DFT results

crystal	space group	system	experiment	functional	remark	result
GdPtHgCd	F-43m	-	-	SevenNet-l3i5 (machine-learned potential)	-	GH 9.79 GPa; modulus of elasticity (Hill average) 28.15 GPa; single-crystal elastic constant C11 83.81 GPa; single-crystal elastic constant C12 71.06 GPa; single-crystal elastic constant C44 13.05 GPa
TiSi	Cmmm	-	TiSi (FeB type, Pnma): density 4.34 g/cm³	PBEsol	-	a-axis length 3.615 angstrom; unit-cell parameter b 4.126 angstrom; length of lattice vector c 3.785 angstrom; ρ_calc 4.468 g/cm3; mean nearest-neighbour distance 2.617 angstrom
MgSn2O3	-	atomically thin sheet, uniaxial strain of +4% parallel to the shortest primitive vector, no Poisson relaxation	-	HSE06@PBE	-	valence band maximum below the vacuum level 5.5 eV
TiGeO4	Pmmm	uniaxial [100] strain of +2%, laterally clamped	-	PW91	-	electron band mass 0.40 m_e
TaSiC2	P3m1	-	-	PBEsol	-	cell volume per atom 12 Å3/atom
Ba2LaNbO6	C2/m	+2% isotropic strain within the (100) plane	-	PBE	-	distance from barium to the furthest atom in its first coordination sphere 2.890 angstrom; relative change in the (100) interplanar spacing -1.300 %
B2CS	R3m	-	-	PBEsol	-	frequency of the lowest Γ-point optical mode (negative values denote imaginary frequencies) 276.4 cm⁻¹
B2 LuAg	-	-	-	r2SCAN	-	D(E) averaged from about 0.2 eV below to about 0.2 eV above EF 0.523 states/eV per atom; average electron speed at the Fermi level 6.816 10⁵ m/s; GH 33.35 GPa; modulus of elasticity (Hill average) 88.26 GPa; single-crystal elastic constant C11 114.8 GPa; single-crystal elastic constant C12 67.36 GPa
In2NP	R-3m	-	-	PBEsol	-	calculated bandgap energy 0.0 eV
TiTaRuCu	P4mm	-	-	LDA	-	D(E) averaged from about 0.2 eV below to about 0.2 eV above EF 0.570 states/eV per atom; average electron speed at the Fermi level 3.024 10⁵ m/s
BaZrO3	Pm-3m	using the BaMoO3 cell parameters	-	PBEsol	-	bulk modulus B0 264 GPa
Li2PbGeS4	I-4	-2% biaxial strain in the (001) plane	unstrained Li2PbGeS4 (tetragonal, I-42m): density 4.244 g/cm³ (173 K, calculated from X-ray cell)	PBEsol	-	a-axis length 5.644 angstrom; length of lattice vector c 11.75 angstrom; ρ_calc 3.743 g/cm3; mean nearest-neighbour distance 2.364 angstrom; shortest Li–X distance (X in the first shell) 2.434 angstrom; distance from lithium to the furthest atom in its first coordination sphere 2.516 angstrom
B2AsSb	P3m1	-	-	PET-MAD-S 1.6 (machine-learned potential)	without LO-TO splitting	maximum zone-center phonon frequency (no LO-TO splitting) 692 cm⁻¹
Cu15Al4	P4/mmm	+3% biaxial strain in the (001) plane	-	PET-OMat-S (machine-learned potential)	-	cell volume per atom 13 Å3/atom
HgZn2SeTe2	P3m1	+4.5% biaxial strain in the (10-10) plane, other dimensions held	-	r2SCAN	without LO-TO splitting	maximum zone-center phonon frequency (no LO-TO splitting) 184 cm⁻¹
NbReMo2Se8	Imm2	-	-	GFN1-xTB (tight binding)	doubtful: it relaxed to a cell whose proportions differ from the given one's by over 8%	cell volume per atom 19 Å3/atom
BaSrTi2O6	Cm	-	Ba0.5Sr0.5TiO3 (alloy, Pm-3m): optical gap 3.05 eV (film, spin-coated at 5500 rpm on Si, annealed at 850 C, Tauc plot from reflectance)	GW (G0W0@PBE)	-	calculated bandgap energy 3.9 eV
NbMoSe2Te2	P3m1	-	-	LDA	-	D(E) averaged from about 0.2 eV below to about 0.2 eV above EF 0.592 states/eV per atom
Nb8AsP7	C2	-	-	PBE	-	a-axis length 4.754 angstrom; unit-cell parameter b 11.46 angstrom; length of lattice vector c 9.505 angstrom; ρ_calc 6.641 g/cm3; mean nearest-neighbour distance 2.537 angstrom; angle β between the conventional lattice vectors a and c 90.24 deg
Ca3Zn6As3BiP2	P31m	+0.8% strain applied along the [11-20] axis	-	PBE	-	calculated bandgap energy 0.2 eV
TaS2	-	atomically thin sheet, +0.8% in-plane biaxial strain	-	PBE	-	D(E) averaged from about 0.2 eV below to about 0.2 eV above EF 0.532 states/eV per atom; strain energy 1.579 meV atom⁻¹; average in-plane stress (tensile positive) 0.902 N/m
CuAu-ordered Al0.5In0.5As	P-4m2	-	-	GLLB-SC	-	calculated Eg (direct) 1.512 eV
TaWRu	P3m1	-	-	PET-OMat-S (machine-learned potential)	without LO-TO splitting	maximum zone-center phonon frequency (no LO-TO splitting) 187 cm⁻¹
SnGeSi2O8	Imm2	uniaxial [010] strain of +1.5%, laterally clamped	-	PBEsol	-	electron band mass 0.29 m_e